Computed values

| compound | case | functional | remark | reaction energy (from the separated reactants to the adsorbed products) [eV] | reaction energy (from the separated reactants to the separated products) [eV] |
|---|---|---|---|---|---|
| amorphous HfO2 with 6.7 OH per nm² | reaction O-H* + LaCp3 → O-La(C5H5)2* + CpH (LaCp3 = tris(cyclopentadienyl)lanthanum) at a full inhibitor layer of aniline (bound by aniline + OH* → C6H6N* + H2O; 4.2 per nm²), 1.19 nm² cell | r2SCAN+rVV10 | not checked against measurements; a surface atom is drawn up, over an unknown barrier; one patch of a glass that a learned potential made | 1.22 | 1.65 |